DFT results

When ZnNaAs [#62] is calculated with HSE06, the calculated Eg (direct) is 1.22 eV.
When Lu2SiBr2 [P-3m1] is calculated with HSE06, the calculated Eg (direct) is 0.88 eV.